First-principles data

amorphous SiOC (9 at.% C, no H, modeled as Si₄₂C₁₀O₆₄), reaction Si-C + H2O → Si-OH + H-C of one molecule with one Si-C bond, at one 1.87 Å bond picked as typical, with the attacked Si bonded to 2 O and 2 C, and the leaving C to 4 Si at angles of 101°, 105° and 127° to the bond
functional: PBE0-D3(BJ) on r2SCAN+rVV10 geometries
remark: not checked against measurements; the glass is a bond-switching model
energy of the pre-reaction complex relative to the gas-phase molecule and the bare glass: 0.13 eV

dissociative ionization of gaseous MoH₂F₂ into MoH₂F + F⁺ + 2 e⁻ by electron impact
functional: r2SCAN-D4//ωB97X-D3(BJ)
remark: not checked against measurements; a ground state's spin is unsure
thermochemical threshold at 0 K: 22.97 eV

amorphous Al₂O₃ with 7.2×10¹⁴ OH/cm², reaction MoCl5 → MoCl4* + Cl* at a full inhibitor layer of butylsilane (bound by SiH3(nBu) + H* → SiC4H11* + H2; 2.7 per nm²), 1.11 nm² cell
functional: rev-vdW-DF2//r2SCAN+rVV10
remark: not checked against measurements; one patch of a glass that a learned potential made; the slab has a lower form
ΔE_r for forming the adsorbed products from the non-interacting reactants: -0.61 eV

amorphous InGaZnO4 (cooled at 3 K/ps), O atom (bonded to 1 In and 3 Zn; 3.53 Å from the defect) at an O vacancy (charge +2; the missing O was bonded to 2 In, 1 Ga and 1 Zn; nearest metals In at 2.0 Å, Zn at 2.1 Å, Ga at 2.3 Å, In at 2.8 Å and In at 2.8 Å)
functional: HSE06 on r2SCAN geometries
remark: such values missed their lab check; a learned potential made the glass; includes a lasting rearrangement of the glass
¹⁷O C_Q: -2.95 MHz